Simulation summary

| Crystal | Case | Functional | Remark | Magnetic moment of Be [Bohr magnetons] | First-neighbour distance of the Be atom [angstrom] |
|---|---|---|---|---|---|
| Be at an Ta site in a-TaN | mean over sites | r²SCAN | a learned potential made the glass | 0.0 | 1.65 |